Simulation summary

At the r²SCAN+rVV10 level, C11H11FO2 (space group P2_1, monoclinic) shows a calculated least direct gap of 3.82 eV.
According to HSE06, Ag2HgSeCl2 (space group Cmc21) has a calculated least direct gap of 2.62 eV, a calculated band gap with spin-orbit coupling of 2.24 eV and a calculated least direct gap with spin-orbit coupling of 2.62 eV.